Computed values

1. hexagonal FeScO₃: r2SCAN+U formation energy per atom -2.80 eV atom⁻¹
2. Ca₂ThI₆ (#156): r2SCAN with spin-orbit coupling r2SCAN spin splitting at the valence band maximum 32 meV, conduction-band-edge spin splitting calculated with r²SCAN 0.000 meV, r²SCAN conduction-band-edge Rashba constant 0.00 eV Å, valence-band-edge valley splitting calculated with r²SCAN 32 meV
3. defect chalcopyrite CdGa₂Se₄: HSE06 under pressure (with r2SCAN+rVV10's cells and pressures) HSE06 volume deformation potential of the minimum direct band gap -1.93 eV
4. zabuyelite (Li2CO3) (C2/c): the Bethe-Salpeter equation (on r2SCAN's bands) E_b^BSE (lowest singlet exciton) 3.877 eV, singlet–triplet energy gap ΔE_ST 299.0 meV
5. La₂Hf₂Ta₂N₅ (#166): r²SCAN mass density 11.34 g/cc, decomposition energy ΔE_d (compound minus competing phases) 248 meV atom⁻¹, cohesive energy 6.82 eV atom⁻¹, DOS at E_F 0.53 per eV per atom
6. AcCdInO₄ (#14): r²SCAN atomic volume 14.4 Å³/atom
7. AgNi₂O₄ (#2): r²SCAN mass density 6.01 g/cc, decomposition energy ΔE_d (compound minus competing phases) 13 meV atom⁻¹, cohesive energy 4.20 eV atom⁻¹
8. Pb₃CdO₄Br₂ (#119): r2SCAN+rVV10 mass density 7.43 g/cc, decomposition energy ΔE_d (compound minus competing phases) 138 meV atom⁻¹, cohesive energy 3.56 eV atom⁻¹
9. ZnMn₂O₄ (#70): r²SCAN largest local moment 3.23 μB, magnetization 0.00 T
10. Be(BF₄)₂ (#5): HSE calculated band gap E_g 10.56 eV
11. K₂NaAlF₆ (#225): r2SCAN0 net spin moment 0.00 μB/atom
12. NaAlO2 (Fd-3m): r²SCAN bulk modulus K 167 GPa
13. CuFeS₄ (#14): GGA-PBE largest local moment 0.23 μB, magnetization 0.04 T, magnitude of the spin polarization at the Fermi level 12 %, energy of the lowest non-ferromagnetic order relative to the ferromagnetic state 4 meV per magnetic atom
14. Y3AlO6 (R-3): r2SCANh calculated direct band gap 6.16 eV, mass density 4.99 g/cc, decomposition energy ΔE_d (compound minus competing phases) 61 meV atom⁻¹
15. MnTi₂S₆ (#164): r2SCAN+rVV10 atomic volume 18.9 Å³/atom
16. anti-NiAs-type NbN: GGA-PBEsol ω_ln 32.2 meV, λ⟨ω²⟩ 319 meV²